Calculated properties

According to SG4, MgAuCuGa (space group F-43m) has a formation enthalpy of -0.27 eV/atom.
According to HSE06, tetragonal LaMnGa (space group P4/nmm, tetragonal) (remark: not the ground state; doubtful) has a formation enthalpy of -0.45 eV/atom.
At the AM05 level, rhombohedral Al₇P₂As₄Sb (space group R3m, rhombohedral) (remark: doubtful: it includes the strain energy of another functional's geometry) shows a formation enthalpy of -0.36 eV/atom.
At the HSE06 level, tetragonal Y₄Rh₄PbSi₃ (space group I4mm, tetragonal) shows a formation enthalpy of -1.05 eV/atom.